Simulation summary

formula; symmetry; case; method; remark; result
Al3InAs4; P-43m, no. 215; Mg substituting for Al (Mg_Al), chemically ordered alloy; r²SCAN with HSE06 band edges; this method missed its lab check; "highest stable charge 0.00 e; lowest stable charge -1 e"
vacuum-separated Hf0.5Zr0.5O2 (111) slab containing 6 cation layers and constructed from the monoclinic structure (space group P21/c); -; alternating Hf and Zr layers, bare, 2 Gd and 1 V_O per 49 Å² cell with Gd substituted for Hf, dopants in the outermost cation layer; r²SCAN+rVV10; not checked against measurements; "mean change on doping in the bond vectors of cation layer 1 (counted from the face near the dopants) 0.43 Å; mean change on doping in the bond vectors of cation layer 2 (counted from the face near the dopants) 0.19 Å; mean change on doping in the bond vectors of cation layer 3 (counted from the face near the dopants) 0.04 Å; mean change on doping in the bond vectors of cation layer 4 (counted from the face near the dopants) 0.01 Å; mean change on doping in the bond vectors of cation layer 5 (counted from the face near the dopants) 0.01 Å; mean change on doping in the bond vectors of cation layer 6 (counted from the face near the dopants) 0.00 Å"
Pca2₁ Hf0.5Zr0.5O2 with 6.25% Sn on the cation sites; -; biaxially strained (-2%) (001) film, single Hf15Zr15Sn2O64 SQS, coherent polarization reversal by exchange of the polar and nonpolar spacer layers; r²SCAN+rVV10; -; "volume per cation site (at the transition state) 32.61 Å³; computed band gap (at the transition state) 4.44 eV"
Si-N bond-breaking reaction in wet etching of silicon nitride by aqueous F⁻ (cluster model Si(NH2)2(OH)-NHSiH3); -; no additional explicit H2O molecules, 1 mol/L etchant, associative route; ωB97M-V/SMD//B3LYP-D4; "this method missed its lab check; the change with temperature is unreliable; with so few waters the barrier may be far off; ωB97M-V's Si-N barriers are far below those from measured etch rates"; "Gibbs energy barrier at 80 °C (largest rise from the reactants or any minimum reached first) 72.1 kJ/mol; log10 of the Eyring rate per bond in s⁻¹ (80 °C, 1 mol/L of etchant) 2.2"
O interstitial near the amorphous Al2O3/bixbyite In2O3(001) interface; -; 0.4 Å into the amorphous Al2O3 from interface 2, bonded to 2 Al + 1 In at charge +2, bonded to 4 Al at charge -2, Fermi level at the VBM of bixbyite In2O3, against O2 molecules; HISS; "one site in one model; the defect moves or rebonds away from this site; a lower state of another sort isn't counted; not checked against measurements"; formation energy (charge +2) -1.21 eV
amorphous HfO2 with 6.7 OH per nm²; -; band of the Hf-Cl stretch of Cl bonded to Hf (one mode per cell) at the reacting site after the step O-H* + O-HfCl3* → (O)2HfCl2* + HCl (earlier: HfCl4 binds at O-H and loses Cl as HCl), 1.2 nm² cell; PBEsol; "one small patch, and a learned potential made the glass; the product may have lower forms"; mean length of the stretching bonds 2.420 Å
bixbyite indium(III) oxide; Ia-3, no. 206; H–F defect pair (H_i–F_i), net magnetization 1 μB (q = +1), 0 μB (q = 0); HISS + one-dimensional multiphonon theory with HSE06 coupling; "other routes probably dominate; such values missed their lab check badly, and real capture can be far faster"; direct multiphonon capture cross-section at 300 K (electron capture at charge +1) 3.7e-20 cm²
an extra Ti atom in amorphous Si3N4; -; charge +4, Fermi level at mid-gap, mean over cells' lowest sites; PBEsol on r²SCAN geometries; "not checked against measurements; a learned potential made the glass; the guest binds to a flaw of the glass in some cells"; "solution energy (against bulk Ti) 2.66 eV; solution energy (against a free Ti atom) -3.17 eV"
Al7GaN8; Cm, no. 8; Ca substituting for Al (Ca_Al), ordered alloy, Wyckoff position 2a, coordinated by 4 N at an average distance of 1.90 Å; HSE06; -; "distance from the Ca atom to its nearest neighbour, N (charge +1) 2.17 Å; displacement of the Ca atom from the lattice site (charge +1) 0.15 Å; distance from the Ca atom to its nearest neighbour, N (charge 0) 2.17 Å; displacement of the Ca atom from the lattice site (charge 0) 0.12 Å; distance from the Ca atom to its nearest neighbour, N (charge -1) 2.19 Å; displacement of the Ca atom from the lattice site (charge -1) 0.04 Å"
diamond cubic Si; Fd-3m; Au on Si's site next to Se on Si's site, charge 0, spin 1/2, about Cs symmetry, nucleus: Si with 3 Si at 2.32 to 2.33 Å and 1 Au at 2.35 Å, 2.35 Å from the atom with the most spin; PBEsol on HSE06 geometries; "not a gapped ground state in this method; sensitive to the k-mesh; the isotropic part lacks core polarization"; "isotropic ²⁹Si hyperfine coupling a 8.67 MHz; axial ²⁹Si hyperfine coupling b (A∥ = a + 2b) -0.32 MHz"
Si→Sb substitution at the coincident-site-lattice interface of C54 TiSi2(001) and body-centered cubic Ta(110); -; substituting for Si 0.9 Å from the interface plane, one solute atom per 1.18 nm², matched at 6:15 surface cells, rotated by 10.7°, Ta strained by 1.6% and 0.2%, with a the shortest axis and c the longest; r2SCAN; "not checked against measurements; an idealized interface, with no sites tried inside the Ta"; segregation energy from a substitutional site in bulk TiSi2 (negative if bound) -0.52 eV
Ge(111) terminated with 1 ML Cl (one per top Ge atom) and carrying an extra 9.6 Cl/nm²; -; 1.25 nm² supercell; r²SCAN+rVV10; "a rebuilt layer, which a real surface needn't reach; this method missed its lab check on level shifts"; "highest occupied level of the slab's upper half (relative to vacuum) -6.50 eV; lowest unoccupied level of the slab's upper half (relative to vacuum) -5.61 eV"
GaF3 (bulk); R-3c; etch reaction GaF3(s) + HBr(g) → GaF2Br(g) + HF(g); HSE06-D3(BJ)//r²SCAN+rVV10; only r2SCAN+rVV10 has a lab check's verdict; overall reaction energy per atom removed 1.90 eV
reaction Ni(PF3)4(g) + SiH3N(CH3)2(g) → NiSi(s) + 4 PF3(g) + CH3NCH2(g) + 2 H2(g); -; -; rev-vdW-DF2; this method missed its lab check, putting depositions too far uphill; "reaction free energy with each gas at 1 bar (200 °C) -1.74 eV; reaction free energy with each gas at 1 bar (300 °C) -2.46 eV; reaction free energy with each gas at 1 bar (400 °C) -3.17 eV"
amorphous mixed oxide of indium, gallium and zinc in the atomic proportions 2:3:1; -; O atom (bonded to 3 In and 1 Ga at 2.07 to 2.13 Å), quenched sample no. 6, free of defects; r2SCAN; "such values missed their lab check; a learned potential made the glass"; "quadrupole coupling C_Q of ¹⁷O -2.39 MHz; field-gradient asymmetry η 0.81"
bare tetragonal SrTiO3(001), TiO2-ended; -; ordered monolayer of the sulfonic acid C12H26O3S (R-SO3H → RSO3* + H*, R = dodecyl, H* on a surface anion), surface density 3.3 molecules per nm², 1 in each cell; rev-vdW-DF2; this kind of calculation missed its lab check; monolayer thickness (from the uncoated surface's top atom to the molecules', not counting H) 11.6 Å